Computed values

At the r2SCAN level, Co on Ge's site at the perfect screw dislocation in Ge (Fd-3m) (Burgers vector 1/2⟨110⟩, line along ⟨110⟩, core structure: glide set, reconstructed with a double period, one defect per 16.1 Å of line) (remark: this method missed its lab check in Si) shows a defect–dislocation binding energy at EF = EV + 0.05 eV, positive for attraction of 0.71 eV and a defect–dislocation binding energy at EF = EV + 0.15 eV, positive for attraction of 0.70 eV.
According to dielectric-dependent r2SCAN hybrid on r2SCAN geometries, the C vacancy at the Frank partial of interstitial type in C (Fd-3m) (Burgers vector 1/3⟨111⟩, line along ⟨110⟩, fault plane (111), core structure: 5/7 ring, with every atom fourfold, one defect per 10.1 Å of line) (remark: the same calculation in r2SCAN missed its lab check in Si) has a segregation energy from the bulk (charge state -1) to the dislocation core (charge state 0), Fermi level at mid-gap, sign chosen so that positive means attraction of 6.32 eV.
At the r2SCAN level, Ge on As's site at the Ga core of the Lomer edge dislocation in GaAs (F-43m) (Burgers vector 1/2⟨110⟩, line along ⟨110⟩, glide plane (001), core structure: 5/7 ring, one defect per 16.0 Å of line) (remark: this method missed its lab check in Si; may be much too strong, as the cell's other dislocations add to the shear; the clean dislocation would itself be charged; includes the potential of a charged line, which depends on the cell; the crystal between the cell's cores is strongly sheared) shows a defect–dislocation binding energy for q = -1, positive for attraction of 0.27 eV.
At the HSE06 on r2SCAN geometries level, Sn on Al's site at the threading mixed (a+c) dislocation in AlN (P63mc) (Burgers vector 1/3⟨11-23⟩, line along [0001], glide plane (1-100), lowest core structure found, one defect per 10.0 Å of line) (remark: the same calculation in r2SCAN missed its lab check in Si; may not be converged with the cell's size) shows a defect–dislocation binding energy at EF = EV + 1.35 eV, positive for attraction of 1.02 eV and a defect–dislocation binding energy at EF = EV + 4.15 eV, positive for attraction of 3.91 eV.
According to dielectric-dependent r2SCAN hybrid on r2SCAN geometries, interstitial F at the C core of the 90° Shockley partial in SiC (F-43m) (Burgers vector 1/6⟨112⟩, line along ⟨110⟩, glide plane (111), core structure: glide set, with the double-period reconstruction, one defect per 12.3 Å of line) (remark: the same calculation in r2SCAN missed its lab check in Si) has a segregation energy from the bulk (charge state +1) to the dislocation core (charge state 0), Fermi level at mid-gap, sign chosen so that positive means attraction of 3.26 eV.
According to HSE06 on r2SCAN geometries, Cu on In's site at the In core of the Lomer edge dislocation in InP (F-43m) (Burgers vector 1/2⟨110⟩, line along ⟨110⟩, glide plane (001), core structure: 5/7 ring, one defect per 16.7 Å of line) (remark: the same calculation in r2SCAN missed its lab check in Si; may be much too strong, as the cell's other dislocations add to the shear; includes the potential of a charged line, which depends on the cell; the crystal between the cell's cores is strongly sheared) has a defect–dislocation binding energy at EF = EV + 0.59 eV, positive for attraction of 1.39 eV and a defect–dislocation binding energy at EF = EV + 0.91 eV, positive for attraction of 0.65 eV.
According to dielectric-dependent r2SCAN hybrid on r2SCAN geometries, interstitial Li at the B core of the 90° Shockley partial in BAs (F-43m) (Burgers vector 1/6⟨112⟩, line along ⟨110⟩, glide plane (111), core structure: glide set, with the double-period reconstruction, one defect per 13.5 Å of line) (remark: the same calculation in r2SCAN missed its lab check in Si; includes the potential of a charged line, which depends on the cell) has a defect–dislocation binding energy for q = +1, positive for attraction of 1.05 eV.
At the RPBE on PBEsol geometries level, In on Ta's site at the 1/2⟨111⟩ screw dislocation in Ta (Im-3m) (Burgers vector 1/2⟨111⟩, line along ⟨111⟩, one defect per 8.5 Å of line) (remark: the same calculation in r2SCAN missed its lab check) shows an Eb to the dislocation, positive if attractive of 0.06 eV.